Ba3Pd2Cd2 [#71] by PET-OMat-S (machine-learned potential) -> formation energy -0.44 eV/atom
Mn5RuFe4 [#123] by DFT (PBEsol) -> formation energy 0.09 eV/atom
TiPt9Cu2 [#139], ordered I4/mmm structure with 67% unlike-atom pairs by MACE-MPA-0 (machine-learned potential) -> formation energy -0.37 eV/atom
SnGe6Se3Te4 [R3m] by r2SCAN meta-GGA (remark: doubtful: it includes the strain energy of another functional's geometry) -> formation energy -0.10 eV/atom
melilite-type Ca2ZnGe2O7 by MS2 (remark: doubtful: it includes the strain energy of another functional's geometry) -> formation energy -2.24 eV/atom
Co5NiSn6 [#65] by PET-OMat-S (machine-learned potential) -> formation energy 0.12 eV/atom
InSbSe2Te [#156] by r²SCAN+D3(BJ) -> formation energy -0.43 eV/atom
InB5P3As3 [#8] by r2SCAN meta-GGA -> formation energy -0.07 eV/atom